Simulation summary

Q: What does r²SCAN give for orthorhombic W12NbTa (space group #65) (remark: doubtful: it includes the strain energy of another functional's geometry)?
A: The enthalpy of mixing ΔH_mix from the I4/mmm end members TaW6 and NbW6 is 0.210 meV per atom.